- stack of MoSe2, WSe2 and WSe2 (bottom to top) in AbA BcB CaC stacking, stacking written from the bottom layer up, anion sites capitalized, lattice mismatch fully accommodated by strain: HSE06 on r²SCAN+rVV10 geometries (remark: not checked against measurements) valence band maximum relative to the vacuum above (at Γ) -5.359 eV, share of the valence band maximum on layer 1 from the bottom 11 %, share of the valence band maximum on layer 2 from the bottom 59 %, share of the valence band maximum on layer 3 from the bottom 30 %, conduction band minimum relative to the vacuum above (at K) -3.869 eV, share of the conduction band minimum on layer 1 from the bottom 100 %
- amorphous phase of In-Ga-Zn-O with 1:3:6 cation stoichiometry, O atom (bonded to 4 Zn; 3.98 Å from the defect) at interstitial H (charge -1; as a hydroxyl; nearest metals Ga at 2.4 Å, Zn at 2.5 Å, Zn at 2.6 Å, Zn at 2.7 Å and Ga at 2.9 Å): r²SCAN (remark: such values missed their lab check; a learned potential made the glass; metals trap two of the electrons, and in HSE06 such forms are almost never as stable as charge +1; includes a lasting rearrangement of the glass; the sign means little, as η is near 1) quadrupole coupling C_Q of ¹⁷O 1.57 MHz, field-gradient asymmetry η 0.99
- the reaction Hhfac* → hfac* + H* on Ir(111), Hhfac: hexafluoroacetylacetone (enol), hfac: hexafluoroacetylacetonate: optB88-vdW//rev-vdW-DF2 (remark: not checked against measurements) reaction energy (each species adsorbed separately) 0.02 eV
- NiAl [Pm-3m], Cu migration by the vacancy mechanism, on Ni's site, paired with a vacancy of Ni: RPBE on r²SCAN geometries (remark: not checked against measurements; an upper bound; activation energies built on it missed their lab check) migration barrier (in all three dimensions) 2.44 eV, top of the highest hop in which the guest moves (above the lowest guest-vacancy pair) 1.70 eV
- wurtzite GaN with Sc on 16.7% of the cation sites, (0001) film at +3% biaxial strain, one quasi-random Ga40Sc8N48 cell, lowest unconstrained path found for polarization reversal in 48 formula units: r²SCAN+rVV10 (remark: not checked against measurements) switching barrier 85.7 meV per formula unit
- gaseous Ti(vinyl)(OMe)3, name: trimethoxo(vinyl)titanium: r²SCAN-D4//ωB97X-D3(BJ) (remark: not checked against measurements) vertical ionization energy 8.73 eV, adiabatic ionization energy 7.80 eV, adiabatic electron affinity 0.36 eV, anion vertical detachment energy 0.98 eV
- isolated neutral Be–Ca atom pair, lowest electronic state found, relative to the separated-atom limit: scalar-relativistic Hartree-Fock (remark: not checked against measurements) interaction energy (0.07 Å apart) 10279.5 eV, interaction energy (0.1 Å apart) 6101.1 eV, interaction energy (0.125 Å apart) 4307.7 eV, interaction energy (0.15 Å apart) 3205.4 eV, interaction energy (0.2 Å apart) 1954.7 eV, interaction energy (0.25 Å apart) 1272.8 eV
- cubic zinc(II) selenide, Cr-for-Zn substitution (Cr_Zn): HSE06 (remark: less sure for a partly filled d or f shell; the host's gap may be too narrow; this method missed its lab check) transition level above valence band (+1/0) 0.49 eV, transition level below conduction band (+1/0) 1.93 eV, transition level above valence band (0/-1) 2.14 eV, transition level below conduction band (0/-1) 0.28 eV; vs experiment: ZnSe (F-43m): defect level above the valence band = 0.46 eV (for Cr, donor (0/+), substitutional on cation site), defect level above the valence band = 0.44 eV (for Cr, single donor (0/+)), defect level above the valence band = 2.26 eV (for Cr, acceptor (-/0), substitutional on cation site)